Calculated properties

When orthorhombic Al3Ni5 in #65 (-3% (001) biaxial strain) is calculated with DFT (PBEsol), the mean in-plane stress σ_∥ (positive = tensile) is -10.30 GPa. We ran DFT (PBE) on tetragonal Ba2O6PbZr in #123 (+1.5% (001) biaxial strain) and found that its mean in-plane stress σ_∥ (positive = tensile) is 3.771 GPa. When Ir2ZnSi2 in P-3m1 (+1% biaxial strain in the (0001) plane) is calculated with DFT (PBE) (remark: doubtful), the mean in-plane stress σ_∥ (positive = tensile) is -0.373 GPa. When In2Ga3AlSb6 in Pmm2 (+2.4% biaxial strain in the (100) plane, other dimensions held) is calculated with DFT (PBEsol), the mean in-plane stress σ_∥ (positive = tensile) is 2.444 GPa. When rhombohedral GeI3Rb in #160 (+3% (10-10) biaxial strain) is calculated with DFT (PBEsol), the mean in-plane stress σ_∥ (positive = tensile) is 0.638 GPa. We ran DFT (PBE) on K2NaCl3 in P-3m1 (-1.2% biaxial strain in the (0001) plane) and found that its mean in-plane stress σ_∥ (positive = tensile) is -0.366 GPa. When NiCuAl2 in P4/mmm (+1.2% biaxial strain in the (001) plane) is calculated with DFT (PBEsol) (remark: doubtful), the mean in-plane stress σ_∥ (positive = tensile) is 1.735 GPa. When L10 PtZn in #123 (+1% (001) biaxial strain) is calculated with DFT (LDA) (remark: doubtful), the mean in-plane stress σ_∥ (positive = tensile) is 1.892 GPa. When orthorhombic MoO6Re in #65 (+1.5% biaxial (100) strain at constant perpendicular cell length) is calculated with DFT (PBE), the mean in-plane stress σ_∥ (positive = tensile) is 6.559 GPa. We ran DFT (PBE) on orthorhombic Ge2N2O in #36 (-3% (010) biaxial strain) and found that its mean in-plane stress σ_∥ (positive = tensile) is -6.502 GPa. When monoclinic Mg2O10Sn3Ti in #8 (+2.25% (001) biaxial strain) is calculated with DFT (LDA), the mean in-plane stress σ_∥ (positive = tensile) is 6.854 GPa. We ran PET-OMAD-S (machine-learned potential) on monoclinic ordered SnS0.5Te0.5 in #6 (+1.5% biaxial (010) strain at constant perpendicular cell length) and found that its mean in-plane stress σ_∥ (positive = tensile) is 0.911 GPa. When Ge4Si in Imma (+3% biaxial strain in the (001) plane) is calculated with DFT (PBEsol), the mean in-plane stress σ_∥ (positive = tensile) is 3.588 GPa. When cubic ordered Ge2.5Si0.5N4 in #216 (-3% (001) biaxial strain) is calculated with DFT (PBE), the mean in-plane stress σ_∥ (positive = tensile) is -14.12 GPa. We ran DFT (LDA) on fluorite-type NiSi2 (-1.6% (110) biaxial strain) (remark: doubtful) and found that its mean in-plane stress σ_∥ (positive = tensile) is -4.286 GPa. When trigonal GeSeSn2Te2 in #164 (+1.6% (0001) biaxial strain) is calculated with BLYP, the mean in-plane stress σ_∥ (positive = tensile) is 1.045 GPa. We ran DFT (PBEsol) on rhombohedral BiCoO3 in #161 (+2% biaxial (0001) strain at constant perpendicular cell length) and found that its mean in-plane stress σ_∥ (positive = tensile) is 8.179 GPa. We ran DFT (PBE) on Mn6Pt5Cu in Pmmm (-2.4% biaxial strain in the (010) plane, other dimensions held) (remark: doubtful) and found that its mean in-plane stress σ_∥ (positive = tensile) is -8.587 GPa. We ran DFT (PBEsol) on defect chalcopyrite In2Se4Zn (+2% (001) biaxial strain) and found that its mean in-plane stress σ_∥ (positive = tensile) is 0.927 GPa. When tetragonal SbTe4 in #124 (+0.8% (001) biaxial strain) is calculated with DFT (PBEsol), the mean in-plane stress σ_∥ (positive = tensile) is 1.053 GPa. We ran DFT (PBEsol) on Ru2GeSi in P21 (-3% biaxial strain in the (001) plane, other dimensions held) and found that its mean in-plane stress σ_∥ (positive = tensile) is -17.42 GPa. When D019 Al3Y in #194 (-3.6% (0001) biaxial strain) is calculated with DFT (r2SCAN), the mean in-plane stress σ_∥ (positive = tensile) is -5.522 GPa. When distorted inverse spinel CuLiO4V (-3% (010) biaxial strain) is calculated with DFT (PBEsol) (remark: doubtful), the mean in-plane stress σ_∥ (positive = tensile) is -6.363 GPa. When tetragonal CaO6Ta2 in #136 (+2.4% (100) biaxial strain) is calculated with DFT (PBE), the mean in-plane stress σ_∥ (positive = tensile) is 6.526 GPa.